- Cs3NaGe4 (Cmcm), temperature: 300: r²SCAN lattice thermal conductivity in its best direction at 300 K by the Boltzmann equation in r2SCAN 0.40 W/(m K), lattice thermal conductivity in its worst direction at 300 K by the Boltzmann equation in r2SCAN 0.29 W/(m K), ratio of the best direction's lattice thermal conductivity to the worst's at 300 K by the Boltzmann equation in r2SCAN 1.39, mean lattice thermal conductivity with one isotope of each element at 300 K by the Boltzmann equation in r2SCAN 0.33 W/(m K), mean width of the phonons, as a share of their frequency, in r2SCAN at 300 K 6.1 %, share of the lattice thermal conductivity that is tunnelling between modes in r2SCAN at 300 K 32 %
- Na5NTe (P4/mmm): r²SCAN volume 28.3 Å³ per atom
- RbLu2F7 (Cmmm): r²SCAN volume 16.4 Å³ per atom
- Th2RuN2 (I4/mmm): PBEsol volume 16.2 Å³ per atom
- Ag2HgSnSe4 (I-42m): r2SCAN+rVV10 formation energy -0.26 eV per atom
- NaLi2Br3 (P-3m1): r2SCAN, from the elastic constants longitudinal sound speed of a polycrystal 3.70 km/s, shear sound speed of a polycrystal 2.15 km/s, Debye temperature from the elastic constants 251 K
- Mn8Al3B6 (Cmmm): r²SCAN bulk modulus 153 GPa
- LiSn (P4/mmm): r²SCAN formation energy -0.33 eV per atom; vs observed: LiSn (ζ): formation enthalpy = -70.2 kJ/mol
- ThHgSbP (P3m1): DD-r2SCANH with spin-orbit coupling excess of the least direct gap over the band gap by DD-r2SCANH 0.74 eV
- monoclinic yttrium oxytungstate, gap: G0W0: the Bethe-Salpeter equation (on r2SCAN's bands) binding energy of the lowest singlet exciton by the Bethe-Salpeter equation 1.233 eV, height of the first bright exciton above the lowest singlet 337 meV, separation of the lowest singlet from the first that isn't dark 7 meV, total oscillator strength of the first bright exciton 0.34 per nm³, best-polarised oscillator strength of the first bright exciton 1.0 per nm³, height of the lowest singlet exciton above the lowest triplet 359.3 meV
- Zr2N2ICl (P2/m): r2SCAN+rVV10 electron effective mass 0.81 electron masses
- Hf17Pd17Sn16H4 (I-4): a learned potential, on a structure that the potential relaxed and DFT didn't volume by a learned potential, on a structure that it relaxed and DFT didn't 19.52 Å³ per atom, formation energy by a learned potential, on a structure that it relaxed and DFT didn't -0.714 eV per atom, energy above rivals by a learned potential, on a structure that it relaxed and DFT didn't 61 meV per atom